Computed values

Calculations on the V<sub>2</sub>Mo<sub>3</sub> (10-11) surface [#166] (10.8 Å film) with DFT-PBEsol yield a density of states N(E) averaged over approximately E<sub>F</sub> ± 0.2 eV of 0.926 states/eV per atom.
With DFT-r2SCAN, we obtain for the (110) surface of CrTiZrN3 [I4mm] (6.5 Å film) a surface formation energy of 1.2 J/m2.
With DFT-r2SCAN, we obtain for a (100) film of Ti<sub>2</sub>RuSi<sub>2</sub> (about 9 Å thick (on the ordered crystal's own axes), with V for the outermost Ti) a density of states N(E) averaged over approximately E<sub>F</sub> ± 0.2 eV of 0.722 states/eV per atom.
Calculations on the In<sub>3</sub>Ga<sub>2</sub>AsSb<sub>4</sub> (100) surface [#44] (8.9 Å film) with AM05 yield an EA of 3.8 eV.
Calculations on a (11-20) film of Ga3AlPSb3 (about 8 Å thick (on the ordered crystal's own axes), with As for the outermost Sb) with DFT-r2SCAN yield a VBM depth below vacuum of 5.3 eV.
Calculations on the Pd<sub>3</sub>AuCu (001) surface [#15] (6.7 Å film) with BLYP yield a density of states N(E) averaged over approximately E<sub>F</sub> ± 0.2 eV of 1.256 states/eV per atom.
Calculations on V<sub>Ge</sub><sup>0</sup> (site 5 of 10) in Ge<sub>10</sub>Si<sub>5</sub>C [#1] (32-atom cell, from the pure elements) with DFT (LDA) (remark: doubtful: it includes the strain energy of another functional's geometry) yield a defect formation enthalpy ΔH<sub>f</sub> of 2.8 eV.
Calculations on ScHfIrCo [#216] with DFT (LDA) (remark: doubtful: it includes the strain energy of another functional's geometry) yield a formation energy from the elements of -0.7 eV per atom.
With DFT-r2SCAN, we obtain for the NaCl-type dysprosium monosulfide (110) surface (3.9 Å film) (remark: not the ground state) a magnetization M of 2.2 μ_B/atom.
Calculations on N<sub>i</sub><sup>0</sup> in Hf<sub>3</sub>B<sub>2</sub>Bi [#194] (36-atom cell) with HSE03 yield a density of states N(E) averaged over approximately E<sub>F</sub> ± 0.4 eV of 0.319 states/eV per atom.
Calculations on MgP<sub>2</sub> [#33] with DFT-PBEsol yield an electron effective mass of 0.49 mₑ.
Calculations on a neutral Pd vacancy in Ti4Co3Pd [R-3m] (32-atom cell, from the pure elements) with DFT-PBEsol yield a defect formation enthalpy ΔH<sub>f</sub> of 1.3 eV.
In the lab, K2PtBr4 (P4/mmm) shows a formation enthalpy of -915 kJ/mol (298 K). With DFT (LDA), we obtain for K<sub>2</sub>PtBr<sub>4</sub> (potassium tetrabromoplatinate(II)) [#123] (remark: doubtful: it includes the strain energy of another functional's geometry) a formation energy from the elements of -1.4 eV per atom.
With PBEsol+D3(BJ), we obtain for HgZn<sub>2</sub>STe<sub>2</sub> [#156] a computed occupied-unoccupied gap of 0.000 eV.
Calculations on the (100) surface of Au6Sn3Bi [Cmc21] (9.3 Å film) with DFT-PBEsol yield a mean nearest-neighbour distance of 2.800 Å, a film thickness t from the outermost nuclear positions of 8.105 Å and a minimum distance between any two atoms of 2.750 Å.
Calculations on a sheet of Si2Te2I [P-1] (4 layers) with HSE12 yield an EA of 3.1 eV.